Calculated properties

a Ge dangling bond (backed by two Ge and one Si) with added SH near the interface of SiO2 on relaxed Si0.25Ge0.75(001), 0.5 Å into the Si0.25Ge0.75 from interface 2
functional: HISS
remark: one site in one model; shallow levels aren't counted; a lower structure may be missing; its depth differs with its charge
stable charge across the gap of Si0.25Ge0.75: 0.00 e

bare, unpassivated (-111) surface of the monoclinic polymorph of ZrO2, surface Zr atom (bonded to 6 O, and to C of the adsorbate; 0.8 Å below the adsorbate-free surface's top heavy atom) beside intact adsorbed AlEt3, adsorbed at a surface density of 0.75 × 10¹⁴ per cm²
functional: r²SCAN ΔSCF on r²SCAN+rVV10 geometries
remark: its lab check passed, but had no case like this; less sure for a transition metal in a compound
core-level Zr 3d5/2 binding-energy shift (relative to the substrate's own line): 0.00 eV
initial-state part of the Zr 3d5/2 shift (relative to the substrate's own line): 0.06 eV
final-state (screening) part of the Zr 3d5/2 shift (relative to the substrate's own line): -0.06 eV

nitrided SiO2/4H-SiC (polar faces), C atom (bonded to 1 O at 1.42 Å and 3 Si at 1.89 to 1.95 Å; 3.2 Å from the defect's centre; 0.8 Å into the 4H-SiC from the interface at the C face (000-1) of 4H-SiC) at interstitial H (charge +1; 0.2 Å into the amorphous SiO2 from the interface at the C face (000-1) of 4H-SiC) in a stack
functional: HSE06 ΔSCF
remark: atoms' shifts narrowly missed their lab check; one small model of the interface
core-level C 1s binding-energy shift (relative to the same atom without the defect): 0.58 eV

CuAu-type InGaAs2, H interstitial complexed with a missing As atom, In and Ga in alternate (001) planes (the real alloy is mostly random), charge +2, C2v symmetry, local vibrational mode: the 2nd highest of 3, a bend or wag of H across its bonds to In and In
functional: r²SCAN
remark: the structure may be metastable in r2SCAN
harmonic wavenumber: 682 cm-1
harmonic wavenumber (64-site cell, one k-point): 686 cm-1
harmonic wavenumber (D in place of the defect's H): 484 cm-1

amorphous gallium-zinc oxide (2:1 Ga:Zn), O atom (bonded to 2 Ga and 1 Zn; to 2 Ga and 2 Zn without the defect; 2.86 Å from the defect) at interstitial H (charge +1; as a hydroxyl; nearest metals Zn at 2.4 Å, Ga at 2.4 Å, Ga at 2.5 Å, Zn at 2.6 Å and Ga at 2.7 Å)
functional: HSE06 on r²SCAN geometries
remark: such values missed their lab check; a learned potential made the glass
quadrupole coupling C_Q of ¹⁷O: 4.72 MHz

amorphous indium-gallium oxide (1:2 In:Ga), O atom (bonded to 1 In and 2 Ga at 1.86 to 2.29 Å), defect-free, melt-quenched sample 5
functional: HSE06 on r²SCAN geometries
remark: such values missed their lab check; a learned potential made the glass
quadrupole coupling C_Q of ¹⁷O: 6.68 MHz

bare rutile SnO2(110), ordered monolayer of the phosphonic acid C10H6F17O3P (R-PO(OH)2 → RPO3H* + H*, R = 1H,1H,2H,2H-perfluorodecyl, H* on a surface anion), 1.86 molecules/nm², 2 per cell
functional: rev-vdW-DF2
remark: not checked against measurements; sensitive to the slab's thickness; protons moved, so the layer isn't quite the equation's product
reaction energy per molecule (from the uncoated surface and the gas, negative if favourable): -4.40 eV
reaction energy per area (from the uncoated surface and the gas, negative if favourable): -8.2 eV/nm²

4H-SiC, missing Si atom complexed with a S-for-C substitution, 4H polytype, charge +1, spin 3/2, on the hexagonal site of Si and the quasi-cubic site of C, about Cs symmetry, nucleus: S with 3 Si at 2.19 to 2.20 Å, part of the defect, 3.01 Å from the atom with the most spin
functional: HSE
remark: a state with opposed spins is lower; the ground state is unsure; the isotropic part lacks core polarization
isotropic ³³S hyperfine coupling a: 27.8 MHz
axial ³³S hyperfine coupling b (A∥ = a + 2b): 2.42 MHz

the reaction SiH3Cl* → SiH3* + Cl* on Si-terminated CoSi2(111) precovered with 3.6 CO per nm², 1.12 nm² cell
functional: harmonic transition-state theory on optB88-vdW//rev-vdW-DF2
remark: the same calculation in rev-vdW-DF2 missed its lab check on clean surfaces' barriers
log10 of the forward rate constant in s⁻¹ (200 °C): 2.2
log10 of the forward rate constant in s⁻¹ (300 °C): 3.8
log10 of the forward rate constant in s⁻¹ (400 °C): 5.0
log10 of the backward rate constant in s⁻¹ (300 °C, per site at unit coverages): 1.9
log10 of the reaction probability per collision from the gas (300 °C, if the layer doesn't block it): -7.3

tetragonal SrTiO3 (#140), Ir-for-Ti substitution, charge +2, spin 3/2, about C1 symmetry, nucleus: O with 1 Ir at 1.92 Å, 1 Ti at 2.06 Å and 2 Sr at 2.69 to 2.72 Å, 1.92 Å from the atom with the most spin
functional: HSE
remark: some of the distortion may be the host's own
principal ¹⁷O hyperfine value (smallest in size): 6.31 MHz
principal ¹⁷O hyperfine value (middle in size): -9.23 MHz
principal ¹⁷O hyperfine value (largest in size): -9.47 MHz
core-polarization part of the isotropic ¹⁷O hyperfine coupling: 7.86 MHz

hexagonal GeO2, interstitial Pt (Pt_i) diffusion, path: the lowest for long-range travel along one line, charge +2
functional: r²SCAN
remark: a rival form or path lies close; not checked against measurements
lowest principal value of the saddle's elastic dipole less the ground state's orientation average (positive if it expands the crystal): -1.2 eV
middle principal value of the saddle's elastic dipole less the ground state's orientation average (positive if it expands the crystal): 3.7 eV
highest principal value of the saddle's elastic dipole less the ground state's orientation average (positive if it expands the crystal): 5.1 eV

interstitial H in the near-interface region of the HfO2/GaN(0001) system, 1.1 Å into the amorphous HfO2 from interface 1, the Ga face, (0001), of GaN against HfO2, bonded to 1 O at charge +1, bonded to 1 Ga + 1 Hf at charge -1, Fermi level at the VBM of GaN, against H2 molecules
functional: HSE
remark: one site in one model; the H stays a proton, with its electrons on the stack's own atoms; not checked against measurements
formation energy (charge 0): 2.31 eV

reaction MoH(Cp)* → MoH* + (Cp)* on Mo/Si-terminated tetragonal MoSi2(110)
functional: RPBE//rev-vdW-DF2
remark: the saddle has no imaginary mode on a rigid slab
activation barrier from the adsorbed reactant: 2.90 eV

zinc-blende GaAs (F-43m), interstitial Ti, charge +1, 3 unpaired electrons, no free-carrier scattering, 1e20 defects/cm³, 300 K, relaxation-time approximation
functional: PBEsol (partly with r²SCAN force constants) + T-matrix and Boltzmann transport
remark: the same calculation in r2SCAN missed its lab check on dopants that give free carriers; the defect's scattering is probably a little low; leaves out scattering by the defect's spin or reorientation
phonon frequency (below which 50% of the heat is carried): 1.3 THz
phonon mean free path (below which 50% of the heat is carried): 310 nm

lone Ta adatom on stepped Re(0001) at the B step (triangular microfacet)
functional: transition-state theory on r²SCAN+rVV10
remark: this method missed its lab check on barriers
rate per path of hopping on the terrace (25 °C): 5.9e+07 s⁻¹
rate per path of hopping on the terrace (100 °C): 4.7e+08 s⁻¹
rate per path of hopping on the terrace (250 °C): 5e+09 s⁻¹
rate per path of hopping on the terrace (400 °C): 1.9e+10 s⁻¹

(001) facet of monoclinic-phase HfO2, fluorinated to 7.6 bridging F per nm², Mo atom (bonded to 6 F, and to O of the surface) of intact adsorbed MoF6, adsorbed at a surface density of 0.95 × 10¹⁴ per cm²
functional: r²SCAN ΔSCF on r²SCAN+rVV10 geometries
remark: its lab check passed, but had no case like this; one of several forms of this termination; the surface is metastable, as it has a lower form; partly dissociated, with a bond stretched by over 18%; its calibration, in a metal, may not carry over; at best metastable, as a reacted form is lower; less sure, as electrons probably drifted into a level that the hole pulls down; functionals disagree widely; less sure for a transition metal in a compound
core-level Mo 3d5/2 binding energy (from the vacuum level of the adsorbate-free surface, calibrated to one measured line): 241.20 eV

single Pt adatom at an A step (with a square microfacet) of Zn(0001)
functional: transition-state theory on PBEsol
remark: the same calculation in r2SCAN+rVV10 missed its lab check on barriers; the adatom is metastable, as it's lower once it enters or rearranges the surface; probably depends on the cell's size; the prefactor is assumed, and may be tenfold off
rate per path of hopping along the step's foot (25 °C): 1.6e+10 s⁻¹
rate per path of hopping along the step's foot (100 °C): 6.7e+10 s⁻¹
rate per path of hopping along the step's foot (250 °C): 3.7e+11 s⁻¹

gas-phase dissociative ionization e⁻ + SeMePh → SePh + CH3⁺ + 2 e⁻
functional: r²SCAN-D4//ωB97X-D3(BJ)
remark: not checked against measurements
thermochemical threshold energy at 0 K: 12.46 eV

gas-phase formation of Ti(OH)4 and HBr from Ti(OH)3Br and H2O by protonolysis
functional: PW6B95-D3(BJ)//ωB97X-D3(BJ)
remark: the same calculation in ωB97M-V missed its lab check on activation energies; the saddle lies below the separated products
activation enthalpy at 298 K (from separated reactants, singlet path): 18.2 kJ/mol

amorphous 4:2:3 indium-gallium-zinc oxide, O atom (of those within 4 Å) whose 1s level changes most at an O vacancy (charge +2)
functional: LAK with a full core hole on r²SCAN geometries
remark: such values missed their lab check; a learned potential made the glass; some sites aren't minima in HSE06; some sites include a lasting rearrangement of the glass
scatter (1σ) of the shift of the centroid of the O K-edge absorption (over 24 sites): 0.20 eV
shift of the centroid of the O K-edge absorption (relative to the same atom without the defect, mean over the 5 sites where it's bonded to 2 In, 1 Ga and 1 Zn): 0.03 eV
shift of the centroid of the O K-edge absorption (relative to the same atom without the defect, mean over the 3 sites where it's bonded to 3 In): -0.08 eV
shift of the centroid of the O K-edge absorption (relative to the same atom without the defect, mean over the 3 sites where it's bonded to 3 In and 1 Zn): -0.12 eV

Ti (#194), unsupported (10-11) film with a thickness of 1.11 nm, made, thickness 10 atomic layers, titanium outermost on each face, cut 0.37 Å above the subsurface layer, 300 K, current flow in the [1-210] direction, resolved by atomic-sphere projection
functional: r²SCAN
remark: magnetic here, unlike the bulk, perhaps spuriously; functionals differ widely on its moments
share of the ballistic conductance (layer 1 from the top): 8.9 %
share of the ballistic conductance (layer 2 from the top): 12.2 %
share of the ballistic conductance (layer 3 from the top): 8.8 %
share of the ballistic conductance (layer 4 from the top): 9.3 %
share of the ballistic conductance (layer 5 from the top): 10.8 %

clean Ag(111), ordered monolayer of the phosphonic acid C12H11O3P (R-PO(OH)2 → RPO3H* + ½ H2, R = biphenyl-4-yl), 4.63 molecules/nm², 2 per cell
functional: rev-vdW-DF2
mean number of bonds to the surface: 3 per molecule
mean bond length from the molecule's O to the surface's Ag: 2.33 Å

CdTe (#216), interstitial Cu at the Te core of the Frank partial of interstitial type, b = 1/3⟨111⟩, ξ = ⟨110⟩, SF plane (111), best core geometry from the search, supercell length 18.5 Å per defect along the line
functional: r²SCAN
remark: not checked against measurements; includes the potential of a charged line, which depends on the cell
transition level above the bulk valence band (+1/-1, at the core): 0.70 eV

amorphous In-Ga-Zn oxide (In:Ga:Zn = 2:3:1), O atom (bonded to 1 In and 2 Ga; 2.65 Å from the defect) at interstitial H (charge -1; as a hydroxyl; nearest metals In at 2.6 Å, Ga at 2.6 Å, In at 2.7 Å, Ga at 2.8 Å and In at 2.8 Å)
functional: r²SCAN
remark: such values missed their lab check; a learned potential made the glass; metals trap two of the electrons, and in HSE06 such forms are almost never as stable as charge +1; includes a lasting rearrangement of the glass
quadrupole coupling C_Q of ¹⁷O: 5.47 MHz
field-gradient asymmetry η: 0.34

gaseous GeOI, name: iodooxogermanium
functional: binary-encounter-Bethe (BEB) theory on G0W0 levels//ωB97X-D3(BJ)
remark: this method missed its lab check
peak total electron-impact ionization cross section: 10.1 Å²

cerium-doped cubic SrTiO3 (space group Pm-3m), 3.7% Ti-site substitution, 6.2×10²⁰ cm⁻³, periodic charge-neutral doping, pristine r2SCAN lattice constants, SOC not included
functional: TASK on r²SCAN geometries
remark: not checked against measurements; forms that distort the whole host were lower
number of free carriers per dopant in the host's bands: 0.00

CHCHCH/Ir(100)
functional: rev-vdW-DF2
remark: this method missed its lab check
formation energy (against CH4(g) and H2(g)): 1.59 eV

the reaction MoOCl3* → MoOCl2* + Cl* on Mo(110) precovered with 10.7 NH per nm², 1.12 nm² cell
functional: harmonic transition-state theory on optB88-vdW//rev-vdW-DF2
remark: the same calculation in rev-vdW-DF2 missed its lab check on clean surfaces' barriers; the layer rearranges into a higher form than its reference, and a lower one may exist; may be too fast, as any rise to the separated fragments isn't counted
log10 of the reaction probability per collision from the gas (300 °C, if the layer doesn't block it): 0.0

α-Al2O3 (R-3c), Hf on Al's site next to interstitial H, net spin 0 μB at charge +2 and 1 μB at charge +1, in a metastable form at charge +1
functional: HISS
remark: one charge is never the lowest (negative U); the pair isn't bound at some charges
mass-weighted displacement ΔQ between the charge states (+2/+1): 1.21 amu^½ Å
largest displacement of an atom between the charge states (+2/+1): 0.10 Å

amorphous 1:2:1 indium-gallium-zinc oxide, nearest metal to an H on metal at an O vacancy holding two H (charge 0)
functional: r²SCAN ΔSCF
remark: not checked against measurements; a learned potential made the glass; some sites include a lasting rearrangement of the glass
core-level Zn 2p binding-energy shift (relative to its element's mean in the defect-free film, mean over 4 sites where that is Zn): 0.13 eV
core-level Zn 2p binding-energy shift (relative to its element's mean in the defect-free film, lowest of 4 sites where that is Zn): -0.34 eV
core-level Zn 2p binding-energy shift (relative to its element's mean in the defect-free film, highest of 4 sites where that is Zn): 0.49 eV
scatter (1σ) of the core-level Zn 2p binding-energy shift (over 4 sites where that is Zn): 0.40 eV

rhombohedral perovskite LaAlO3, missing Al atom complexed with a N-for-O substitution, lowest-energy structure taken separately for each charge
functional: HSE
remark: rough, as the host's stress is far from linear; not checked against measurements
change in formation energy at a hydrostatic volume change of -1.5% (charge +2, Fermi level at the valence band top): 138 meV
change in formation energy at a hydrostatic volume change of +1.5% (charge +2, Fermi level at the valence band top): -160 meV
change in formation energy at +2% biaxial strain in the (001) plane (charge +2, Fermi level at the valence band top): -308 meV
change in formation energy at -1% strain under uniaxial stress along [100] in the most favourable orientation (charge +2, Fermi level at the valence band top): 151 meV
change in formation energy at +1% strain under uniaxial stress along [100] in the most favourable orientation (charge +2, Fermi level at the valence band top): -43 meV

IrSi (Pnma), La on Si's site
functional: r²SCAN
Bader charge of La: 1.36 e
magnetic moment of La: 0 μB
relaxation volume: 20.3 Å³
shortest La-Ir distance: 2.67 Å
shortest La-Si distance: 3.03 Å